Computed values

* Ba2 Mg4 S1 Se5 (C2): optB86b-vdW (remark: doubtful: it includes the strain energy of another functional's geometry) mixing energy relative to BaMg$_{2}$S$_{3}$ and BaMg$_{2}$Se$_{3}$ in the Immm structure 0.552 meV atom⁻¹